{"compound": "a-SiO2 with 4.1 OH/nm²", "system": "reaction O-H* + (O)2HfCl2* → (O)3HfCl* + HCl (later ligand exchange; following O-H* + HfCl4 → O-HfCl3* + HCl and then O-H* + O-HfCl3* → (O)2HfCl2* + HCl; the grafted Hf is bonded to two O and one OH of the surface), 1.45 nm² slab cell", "method": "r2SCAN+rVV10", "remark": "one patch of a glass that a learned potential made", "Bader atomic charge Q(O) of the reacting atom in the transition-state structure [e]": -1.53, "Bader atomic charge Q(H) of the reacting atom in the transition-state structure [e]": 0.37, "Bader atomic charge Q(Hf) of the reacting atom in the transition-state structure [e]": 2.62, "Bader atomic charge Q(Cl) of the reacting atom in the transition-state structure [e]": -0.34}